DFT results

HSE06 gives the (11-20) surface of Ge4S2SeTe (R3m) (3.9 Å film) a theoretical lowest direct band-gap energy E_dir of 1.648 eV. HSE06 predicts that a tungsten dopant on a vanadium site in NbVP (P31m) (1-in-9 replacement) has a substitutional energy of 1.12 eV. r²SCAN gives a neutral magnesium monovacancy in MgY2ZrO6 (P21/c) (40-atom supercell, referenced to the pure elements) a ΔE_f of 9.99 eV. HISS gives HfSSe (C2/m) a theoretical lowest direct band-gap energy E_dir of 1.874 eV and a hole eff. mass (directional harmonic avg.) of 0.312 m₀. HSE06 predicts that Zr4GaC (P4/mcc) has a theoretical bandgap of 0.00 eV. r²SCAN gives the (110) surface of Mg4La2PtAg (Amm2) (9.7 Å film) a γ_surf of 1.16 J m-2. PBEsol+D3 predicts that MgCdZn4S6 (Cm) has a hole eff. mass (directional harmonic avg.) of 0.464 m₀. BLYP+U gives PtNi3O6 (R3) a largest atomic spin magnetic moment of 1.730 Bohr magnetons. HSE06 gives Nb3Ru3GeSi2 (P-62m) (remark: doubtful: it includes the strain energy of another functional's geometry) a formation energy per atom of -0.71 eV atom⁻¹. HSEsol gives the (010) facet of monoclinic Cu2SiS3 (5.5 Å slab) (remark: doubtful: it includes the strain energy of another functional's geometry) a γ_surf of 0.55 J m-2. r²SCAN predicts that the (11-20) facet of Y2RhZn6 (P-3m1) (5.6 Å slab) has a mean nearest-neighbor separation of 2.567 Å, a vertical distance between the film's topmost and bottommost nuclei of 5.416 Å and a shortest nearest-neighbor distance of 2.455 Å. HSE06 predicts that a calcium dopant on a magnesium site in MgCd3Zn2O6 (R3) (1-in-4 replacement) has a theoretical maximum bandgap in the neighbourhood of the Fermi energy of 1.873 eV and a theoretical ε(lowest unoccupied) − ε(highest occupied) of 1.873 eV. GGA-PBEsol gives an antimony dopant on a phosphorus site (next to 4 In) in In3Ga4P4As3 (R3m) (1-in-12 replacement) (remark: doubtful: it relaxed to a cell whose proportions differ from the given one's by over 8%) a substitutional energy of 0.81 eV. GGA-PBEsol predicts that the (110) facet of SnSeTe (C2/m) (11.4 Å slab) has a work function Φ of 4.72 eV. r²SCAN predicts that a neutral nitrogen monovacancy (next to 3 Ti, 1 V and 2 Zr) in ZrTi2VN4 (F222) (32-atom supercell, referenced to the pure elements) has a ΔE_f of 3.03 eV. r²SCAN gives ordered TiIrSi0.5Ge0.5 (Pmn21) a formation energy per atom of -0.92 eV atom⁻¹.